Computed values

* CaCu3O4 in Pm-3n, no. 223: an independent-particle absorption spectrum (r²SCAN+U) theoretical maximum solar cell efficiency for a film 100 nm thick 16.2 %
* SmCuO3 in Pnma: an independent-particle absorption spectrum (r²SCAN+U) theoretical maximum solar cell efficiency for a film 100 nm thick 9.1 %
* SrCu2O3 in Cmmm, no. 65: an independent-particle absorption spectrum (r²SCAN+U) theoretical maximum solar cell efficiency for a film 100 nm thick 16.8 %